SiC in P6₃mc, Sc substituting for Si at the 30° Si-core basal Shockley partial, 4H polytype, Burgers vector 1/3⟨1-100⟩, line along ⟨11-20⟩, glide plane (0001), core structure: glide set, with its core atoms paired along the line, one defect per 12.3 Å of line / r2SCAN meta-GGA (remark: not checked against measurements) / core-site defect level (+1/-1) above bulk Ev: 1.00 eV / ε(0/-1) − E_VBM in the bulk: 0.23 eV
molybdenum (100) (clean starting surface, added sulfur coverage 2.5 nm⁻²), recoil ejection of Mo from the surface, out-of-plane outward kick to Mo, surface bonds 9 Mo-Mo and 1 Mo-S, 0.98 Å below the highest atom, 0.79 nm² cell, T 0 K / r2SCAN+rVV10 on r2SCAN geometries (remark: the same calculation in r2SCAN missed its lab check on differences between elements' cohesive energies) / frozen-geometry removal energy E_rem of neutral Mo: 6.97 eV
Ta(NMe2)5 adsorbed on bare In0.5Ga0.5As(110), coverage 0.51 per nm², intact / r2SCAN+rVV10 (remark: the alloy is an ordered stand-in) / surface distortion energy: 0.25 eV / distortion energy of the adsorbate, E_dist,ads: 1.58 eV / interaction energy of the deformed adsorbate and surface: -3.15 eV / adsorption energy contribution from nonlocal vdW correlation: -0.89 eV
a-Ga-Zn-O (cation ratio Ga:Zn = 2:1), Ga atom (bonded to 4 O; 3.66 Å from the defect) at an O vacancy (charge 0; the missing O was bonded to 2 Ga and 1 Zn; nearest metals Ga at 1.2 Å, Ga at 1.5 Å, Zn at 2.7 Å, Ga at 3.5 Å and Zn at 3.6 Å) / LAK on r2SCAN geometries (remark: such values missed their lab check; a learned potential made the glass; includes a lasting rearrangement of the glass) / ⁷¹Ga quadrupole coupling constant (C_Q): -12.6 MHz
bare Rh(111), ordered monolayer of the amine C12H27N (R-NH2 → RNH2*, R = dodecyl), 4.02 molecules per nm², 1 per cell / rev-vdW-DF2 (remark: this kind of calculation missed its lab check; such tilts were far too large) / chain tilt with respect to the substrate normal: 47 deg
cubic CdS in F-43m, I_S center, chemical potentials referenced to the elemental phases / r2SCAN with HSE06 band edges (remark: not converged with the cell's size; not checked against measurements) / formation energy with the Fermi level at midgap: 0.17 eV / thermodynamically stable charge state at EF = E_VBM + Eg/2: 1 e
bare bixbyite In2O3(111), reaction InCl3(N2H4)* + N2H4(g) → InCl3(N2H4)2* at a top In atom (originally bonded to 5 O), 1.78 nm² cell / ωB97M-V//r2SCAN+rVV10 (remark: not checked against measurements; a state may be metastable) / reaction energy of ligand uptake: -1.54 eV
reaction AlH2(iPr-amd)* → AlH2* + iPr-amd* on Al/Cu-terminated η2-CuAl(001) (axes b < c < a), iPr-amd: N,N'-diisopropylacetamidinate / harmonic transition-state theory on RPBE//rev-vdW-DF2 (remark: the barrier may be too low, as DFT didn't follow the whole path) / log10(kf/s⁻¹) at 200 °C: 2.7 / log10(kf/s⁻¹) at 300 °C: 4.5 / log10(kf/s⁻¹) at 400 °C: 5.7 / log10 kb (s⁻¹ per site, unit coverages) at 300 °C: 3.5 / log10 of the reactive sticking coefficient at 300 °C: -11.6
NbC in Fm-3m, F trapped at a vacancy of C / r2SCAN meta-GGA (remark: not checked against measurements) / common logarithm of the vacancy content per matrix atom that puts half of the F in F–vacancy complexes at 100 °C: -54.7 / common logarithm of the vacancy content per matrix atom that puts half of the F in F–vacancy complexes at 400 °C: -29.9 / common logarithm of the vacancy content per matrix atom that puts half of the F in F–vacancy complexes at 800 °C: -18.4
amorphous oxide with a metal composition of In:Ga:Zn = 3:1:2, O atom (bonded to 1 In, 1 Ga and 1 Zn; to 3 In and 1 Zn without the defect; 3.02 Å from the defect) at an O vacancy holding one H (charge -1; as H on metal; the missing O was bonded to 1 In and 3 Zn; nearest metals Zn at 1.7 Å, Zn at 1.9 Å, In at 2.0 Å, Zn at 2.1 Å and Zn at 3.3 Å) / HSE06 on r2SCAN geometries (remark: such values missed their lab check; a learned potential made the glass; it may ionize in a larger cell; metals trap two of the electrons, and in HSE06 such forms are almost never as stable as charge +1) / ¹⁷O NMR quadrupolar coupling parameter C_Q: 3.89 MHz
Mo diffusion along the Σ11 (113)[1-10] symmetric tilt grain boundary in fcc Ir / r2SCAN meta-GGA (remark: this method missed its lab check) / activation energy for diffusion along [1-10] (including any defect formation energy): 2.78 eV / activation energy for diffusion along [33-2] (including any defect formation energy): 4.13 eV / activation energy difference relative to bulk diffusion, along the easiest direction: -1.85 eV / difference between grain-boundary and bulk activation energies plus segregation energy (lowest-barrier direction): -1.89 eV
tetragonal SrTiO3 in I4/mcm, Rh on Ti's site, charge +1, spin 1, about C1 symmetry, nucleus: O with 1 Rh at 1.86 Å, 1 Ti at 2.16 Å and 2 Sr at 2.69 Å, 1.86 Å from the atom with the most spin / HSE06 hybrid DFT (remark: some of the distortion may be the host's own) / isotropic hyperfine interaction with the oxygen-17 nucleus: -12.5 MHz / axial component of the ¹⁷O hyperfine tensor, (A∥ − A_iso)/2: 13.8 MHz / ¹⁷O quadrupole coupling constant: -3.68 MHz / quadrupole asymmetry parameter: 0.05 / net unpaired spin inside the atomic Voronoi polyhedron: 0.331 electrons / net s-electron spin within the atom's projector augmented-wave sphere: 0.005 electrons